Simulation summary

According to r²SCAN, an O atom (bonded to 1 In, 1 Ga and 1 Zn; 2.70 Å from the defect) at interstitial H (charge -1; as H on metal; nearest metals Zn at 1.7 Å, In at 1.8 Å, Zn at 2.9 Å, Ga at 3.2 Å and In at 3.4 Å) in amorphous InGaZnO4 (cooled at 270 K/ps) (remark: not checked against measurements; a learned potential made the glass; usually not the lowest form at this charge; includes a lasting rearrangement of the glass; without the cell's charged background, about 0.2 eV higher per unit of positive charge; with the core hole its sign may differ) has an initial-state O 1s binding-energy shift (relative to its element's mean in the defect-free film) of 0.46 eV and an initial-state O 1s binding-energy shift (relative to the same atom without the defect) of 0.41 eV.